Computed values

- orthorhombic FeS2: r²SCAN mass per unit volume 4.93 g/cm³, energy above the lowest-energy combination of other phases -91 meV atom⁻¹, crystal binding energy relative to isolated atoms 4.03 eV atom⁻¹; vs measured: density = 4.9 g/cm³ (marcasite, specific gravity), cohesive energy = 3.92 eV per atom (marcasite)